Within HISS, Cd4ZnS5 (R3m) is found to have a calculated HISS band gap of 2.67 eV and a calculated E_g^dir − E_g (HISS) of 0.00 eV.